Computed values

SnGe2C3Si2 in P1 / RPA@r²SCAN / excess enthalpy over a mechanical mixture of I-4 SnGe5Si2 and I-4 SnC5Si2: 38.86 meV per atom